DFT results

Formula, Symmetry, System, Method, Remark, Result
Ta3AgAu2Zn6, "Cmmm, No. 65", -, HSE06, without LO-TO splitting, highest zone-center phonon 191 cm-1
HfZr6In, Amm2, -, r2SCAN, -, formation energy -0.1 eV/atom
C6H18N8O6S2, "P-1, No. 2", (001) in-plane biaxial strain of -3.6%, HSE06+D3, -, calculated band gap 4.3 eV
In2NAs, "R3m, No. 160", -, vdW-DF-cx, doubtful, mean Fermi velocity 3.511 10⁵ m/s
W3VSi8, "Cmmm, No. 65", -, rev-vdW-DF2, doubtful: it includes the strain energy of another functional's geometry, formation energy -0.3 eV/atom
In3Al2Sb3As2, "Cm, No. 8", at 1 GPa, HSE06, -, calculated smallest direct gap 0.913 eV
Sr2FeTaO6, "P4/mmm, No. 123", (001) in-plane biaxial strain of +1%, HSE06, -, largest spin moment on one atom 4.252 μB
Hg2Mg5S4Se3, R3m, -, PET-OMAD-S (machine-learned potential), -, volume 25 Å³/atom
ZnPdAg3, "Cm, No. 8", -, PBEsol, -, formation energy -0.1 eV/atom
La4Zn2In, R-3m, -, r2SCAN+SOC, -, volume 30 Å³/atom
CaV2Se4, C2/m, -, PBEsol, -, largest spin moment on one atom 1.816 μB
HfAlNbN3, "P3m1, No. 156", -, PET-OMat-S (machine-learned potential), -, elastic constant C44 153.4 GPa; Poisson's ratio (Hill average) 0.277; longitudinal speed of sound in a polycrystal 6.874 km/s; transverse speed of sound in a polycrystal 3.818 km/s; elastic Debye temperature 577.9 K
SrTaNO2, "P4mm, No. 99", -, HISS+SOC, without LO-TO splitting, highest zone-center phonon 783 cm-1
In3GaP4, "Amm2, No. 38", -, PBEsol, -, lowest optical phonon at the zone centre (negative if imaginary) 51.43 cm⁻¹
Ti6TeS, "Pm, No. 6", -, r2SCAN+rVV10, -, formation energy -0.7 eV/atom
SnGe9Si2, "P-4m2, No. 115", -, GFN1-xTB (tight binding), -, volume 25 Å³/atom
TiAu4, "I4/m, No. 87", -, HSE12, -, calculated band gap 0.0 eV
TaAu3, "Pmmn, No. 59", -, r2SCAN, -, elastic Debye temperature 237.7 K
NbZrInAl, "P4mm, No. 99", -, PET-OMAD-S (machine-learned potential), -, bulk modulus 118 GPa
CIN, "Pmmn, No. 59", -, DD-r2SCANH, -, calculated band gap 7.2 eV
CS2, "Pnma, No. 62", at 1.5 GPa, r2SCAN+D3(BJ), -, calculated band gap 2.7 eV
CaN6, "P21/m, No. 11", -, PBEsol, -, lowest optical phonon at the zone centre (negative if imaginary) 52.01 cm⁻¹; mean electronic relative permittivity 3.209; long-wavelength refractive index (mean over directions) 1.792
YHfPt6, P4/mmm, -, MACE-MPA-0 (machine-learned potential), -, shear modulus (Hill average) 91.40 GPa; Young's modulus (Hill average) 240.5 GPa; elastic constant C11 310.4 GPa; elastic constant C12 170.6 GPa; elastic constant C13 170.4 GPa; elastic constant C33 315.7 GPa
HfTi5Sn2O, "Cm, No. 8", in the Ti5CrSn2O lattice, r2SCAN, -, calculated band gap 0.0 eV
LaPdGa2, "Cmcm, No. 63", -, PBEsol, -, formation energy -0.8 eV/atom
K2Li2HfSe4, "C2/m, No. 12", -, HSE06, doubtful, electron effective mass 0.46 m_e
NbCdI4, "C2/m, No. 12", -, r2SCAN+D3(BJ), -, volume 34 Å³/atom
Ce2O2Cl5, "Cmmm, No. 65", -, PBEsol, -, density of states within about 0.2 eV of the Fermi level 0.701 states/eV per atom
CaSc2FeO6, "R-3, No. 148", -, LDA, -, calculated band gap 0.0 eV
Co5Ge, "P-3m1, No. 164", -, MACE-MPA-0 (machine-learned potential), without LO-TO splitting, highest zone-center phonon 230 cm-1
CsCuIrCl6, "P312, No. 149", -, SevenNet-l3i5+D3(BJ) (machine-learned potential), without LO-TO splitting, highest zone-center phonon 324 cm-1
Mo3Ta5, "P4/mmm, No. 123", -, r2SCAN, -, calculated band gap 0.0 eV